Simulation summary

WOF3 adsorbed on (112)-oriented, Si-terminated tetragonal WSi2 after prior adsorption of 12.1 O atoms/nm², in-plane cell area 1.24 nm² | rev-vdW-DF2 (remark: the surface itself rearranges; the layer rearranges into a higher form than its reference, and a lower one may exist; may include a further rebuilding of the surface) | net Bader charge of the adsorbate -1.24 e | work function shift upon adsorption 0.16 eV | ω_max of the adsorbate (harmonic) 746 cm-1
O vacancy near the interface of HfO2/SiO2 on Si(001) (model 2), interface 3 (2nd SiO2/HfO2) + 4.6 Å into a-HfO2, site with 3 bonded Hf | HSE06 hybrid DFT (remark: one site in one model) | total spin moment in charge state +1 1 μ_B | minimum hafnium–hafnium separation across the vacancy in the +1 charge state 3.71 Å | largest atomic Hirshfeld spin population, on Hf, charge state +1 0.58 μ_B
gaseous BHCl2, name: dichloroborane | G0W0@ωB97X-D3(BJ)//ωB97X-D3(BJ) | BE of occupied level 1 (levels counted from the highest, degeneracies grouped) 12.1 eV | BE of occupied level 2 (levels counted from the highest, degeneracies grouped) 12.4 eV | BE of occupied level 3 (levels counted from the highest, degeneracies grouped) 13.7 eV | BE of occupied level 4 (levels counted from the highest, degeneracies grouped) 15.1 eV | BE of occupied level 5 (levels counted from the highest, degeneracies grouped) 15.4 eV | BE of occupied level 6 (levels counted from the highest, degeneracies grouped) 18.0 eV
the gas-phase ligand exchange MoH2Cp2 + TiCl4 → MoHCp2Cl + TiHCl3 | r2SCAN-D4//ωB97X-D3(BJ) (remark: not checked against measurements) | 298 K reaction enthalpy 123.5 kJ mol⁻¹
gas-phase abstraction ScCp2Cl + CH3 → ScCp2 + CH3Cl | transition-state theory with Eckart tunneling on ωB97M-V//ωB97X-D3(BJ) (remark: not checked against measurements) | decadic logarithm of the fraction of reactive collisions in the infinite-pressure limit at 100 °C -19.8 | decadic logarithm of the fraction of reactive collisions in the infinite-pressure limit at 200 °C -16.6 | decadic logarithm of the fraction of reactive collisions in the infinite-pressure limit at 300 °C -14.5 | decadic logarithm of the fraction of reactive collisions in the infinite-pressure limit at 400 °C -13.0
rutile (titanium dioxide), Pd_Ti, charge +2, spin 1, about Cs symmetry, nucleus: O with 3 Ti at 1.91 to 2.04 Å, 2.76 Å from the atom with the most spin, mean of 4 alike | r2SCAN on HSE06 geometries (remark: a lower, rearranged state exists) | oxygen-17 quadrupole coupling constant (QCC) 1.10 MHz | atomic spin population (Voronoi partitioning) 0.029 electrons
hydrogen interstitial (H_i) in a-In-Ga-Zn-O with In:Ga:Zn = 1:4:1, N = 174 atoms, sample 5 | DD-PBE0 + transition-state theory with r2SCAN prefactors (remark: a learned potential made the glass; the activation energy is too high, to judge by measurements) | log₁₀(D₀ / cm² s⁻¹) for charge state +1, 100–400 °C -0.6
aminated (001) surface of monoclinic HfO2 with 3.8 bridging NH2 and 3.8 bridging OH groups per nm², C atom (in C6O6W; bonded to O and W, and to N of the surface) of reacted W(CO)6 (turned into C6H2NO6W (with NH2 from the slab, on Hf)), adsorption density 0.95 nm⁻² | PBEsol ΔSCF on r2SCAN+rVV10 geometries (remark: its lab check passed, but had no case like this; the surface is metastable, as it has a lower form; other products may be lower; less sure, as electrons probably drifted into a level that the hole pulls down) | binding energy E_b of the carbon 1s level with respect to the vacuum level of the surface without adsorbates (calibrated to one measured line) 291.35 eV
V_O near the Al2O3/In0.5Ga0.5As(110) interface, in a-Al2O3, 0.3 Å from In0.5Ga0.5As/Al2O3 interface 1 at the top In0.5Ga0.5As(110) surface | r2SCAN meta-GGA (remark: one site in one model; one charge is only metastable; includes a wider rearrangement of the stack; the carrier is trapped on other atoms nearby; the same calculation in HSE06 missed its lab check) | E_t − E_v (+1/0), In0.5Ga0.5As -0.26 eV
Si(100)-(2×1) with two F atoms per dimer, one at each end, surface Si atom (bonded to F and 3 Si, and to N of the adsorbate; 1.2 Å below the adsorbate-free surface's top heavy atom) beside intact adsorbed ZrCp(NMe2)3, adsorption density 0.85 nm⁻² | PBEsol ΔSCF on r2SCAN+rVV10 geometries (remark: its lab check passed, but had no case like this; at best metastable, as a reacted form is lower) | binding energy E_b of the silicon 2p3/2 level with respect to the vacuum level of the surface without adsorbates (calibrated to one measured line) 106.72 eV | ΔBE(Si 2p3/2) vs. the substrate peak 1.09 eV
diamond-cubic Ge in Fd-3m, Cu on Ge's site, at the measured lattice, charge -1, spin 1, about C3v symmetry, nucleus: Ge with 4 Ge at 2.44 to 2.45 Å, 3.96 Å from the atom with the most spin, mean of 3 alike | DD-PBE0 on HSE06 geometries (remark: the ground state is unsure; probably depends on the cell's size; sensitive to the k-mesh) | atomic spin population (Voronoi partitioning) 0.018 electrons
thermal ALD of ScSi on Sc/Si-terminated ScSi(010) (axes c < a < b) from Sc(Me-amd)3, then SiH2I2, doses: 10 Pa for 2 s then 100 Pa for 10 s, with 5 s purges, Me-amd: N,N'-dimethylacetamidinate | a mean-field microkinetic model on rev-vdW-DF2 (worse than guessing on published processes) (remark: this model missed its lab check; the model has no silicide that is richer in Si; the model has no sink for the precursor's carbon, so any that stays limits growth; some by-products' volatility is assumed; no growth of ScSi, with solid C favoured; that may be false, as this functional puts deposition too far uphill) | net Sc gain per ALD cycle at a substrate temperature of 200 °C 0.00 atoms/nm²
wurtzite AlN in P63mc, O on N's site next to Ti on Al's site, charge -1, spin 3/2, about C1 symmetry, nucleus: Al with 4 N at 1.85 to 1.90 Å, 5.23 Å from the atom with the most spin | r2SCAN on HSE06 geometries | ²⁷Al quadrupolar coupling constant 2.43 MHz | atomic spin population (Voronoi partitioning) 0.016 electrons
rock salt GaN with P on 2.08% of the anion sites, unstrained Ga48PN47 supercell | r2SCAN+rVV10 | CN_eff(Ga) 5.9 | average bond distance of Ga to its bonded neighbors 2.112 Å | CN_eff(N) 5.9 | average bond distance of N to its bonded neighbors 2.110 Å | CN_eff(P) 6.0 | average bond distance of P to its bonded neighbors 2.284 Å
amorphous-state ZrF4, reaction Zr(OCH3)3* + F* + CH3OH(g) → Zr(OCH3)4* + HF(g) at a top Zr atom (originally bonded to 6 F), surface area of 1.39 nm² per cell | RPBE//r2SCAN+rVV10 (remark: not checked against measurements; a state may be metastable; one site of one small amorphous model) | ΔE of ligand uptake 1.22 eV
hydroxylated α-Al2O3(0001) with a bridging OH density of 15.3 nm⁻², band of the bend of OH bonded to two Al (mixed with the rock of CH3 bonded to Si; the 3rd highest in wavenumber of 3 such; 5 modes per cell) at the reacting site before the step O-SiMe3* + Al2Me6 → O-Al2Me5* + SiMe4 (earlier: SiMe3(NMe2) binds at O-H and loses NMe2 as HNMe2), in-plane cell area of 1.4 nm² | r2SCAN+rVV10 (remark: such values missed their lab check in r2SCAN+rVV10) | intensity-weighted harmonic frequency ΣI_iω_i/ΣI_i 827 cm-1 | vibrational wavenumber in the harmonic approximation with hydrogen exchanged for deuterium 669 cm-1
zinc-blende cadmium telluride, Sb_Cd, spin magnetic moments of 1 and 0 μB in charge states +2 and +1, respectively | HSE06 hybrid DFT (remark: from an extrapolated curve; such barriers missed their lab check, and real ones can be far lower) | classical electron-capture energy barrier from the crossing of the configuration-coordinate curves, initial charge +2 1.20 eV
CdI2-type hafnium disulfide, Cu_Hf | HSE06 hybrid DFT (remark: a lower state may be missing; this method missed its lab check on levels) | ZPL position for electron capture by a center of charge -1 1.06 eV | E_rel (e⁻ capture at q = -1) 0.51 eV | mean phonon energy E_ph for capture of an electron by the -1 charge state 30 meV | lower bound on the HR factor for electron capture at charge -1 17.1 | classical CC-diagram barrier to nonradiative electron trapping by a defect of charge -1 0.15 eV | PL band maximum ħω_max for radiative capture of a CBM electron in charge state -1 0.56 eV
the reaction Ir(MeCp)(chd)* → Ir(chd)* + (MeCp)* on Ir(111) precovered with 5.6 NH per nm², 1.61 nm² cell, chd: 1,3-cyclohexadiene | optB88-vdW//rev-vdW-DF2 (remark: the same calculation in rev-vdW-DF2 missed its lab check on clean surfaces' barriers; the layer has a lower arrangement that the search missed; the search may have missed a lower arrangement of the layer; DFT didn't follow the whole path) | activation energy from the adsorbed reactant 1.84 eV | saddle-point energy with respect to the gaseous reactant 0.63 eV
rutile GeO2 in P42/mnm, Si on Ge's site next to a vacancy of O, charge +1, spin 1/2, about C2v symmetry, nucleus: Si with 5 O at 1.67 to 1.76 Å, part of the defect, 3.76 Å from the atom with the most spin | PBEsol on HSE06 geometries (remark: this charge is never the stable one) | atomic spin population (Voronoi partitioning) 0.028 electrons
clean (100) surface of TiN, reaction RuO4 → RuO3* + O* (dissociative adsorption), A = 1.16 nm² per surface cell | RPBE//r2SCAN+rVV10 (remark: r2SCAN+rVV10 missed its lab check on barriers; a higher saddle may lie on the way; other bonds change too; the saddle covers only a later part of the step; the saddle covers only part of the step) | activation energy for the back reaction 1.15 eV
the reaction CH3C(CH2)NCH* → CH2C(CH2)NCH* + H* on Ni/Si-terminated NiSi(010) (axes b < a < c) | optB88-vdW//rev-vdW-DF2 (remark: the same calculation in rev-vdW-DF2 missed its lab check) | activation energy from the adsorbed reactant 1.01 eV
cubic Cu (copper) in #225, under [211] uniaxial tensile stress | GGA-PBEsol (remark: the same calculation in r2SCAN missed its lab check; in r2SCAN an instability sets in before the peak) | ideal tensile strength σ_ideal at the first Cauchy stress maximum 15.4 GPa
a-InGaZnO4 (low density, 4.75 g/cc), O atom (neighbours Ga at 1.81 Å (which has 4 O), Ga at 1.85 Å (4 O), Zn at 1.96 Å (4 O)), quenched, defect-free, sample ID 5, 1 eV broadening applied, energy calibrant: measured ZnO peak | r2SCAN with a full core hole (remark: not checked against measurements; a learned potential made the glass) | O K-edge XANES peak height (absolute cross section, peak 1 of 2) 1.25 Mb | O K-edge XAS intensity at the top of peak 2 of 2 (as a cross section) 0.96 Mb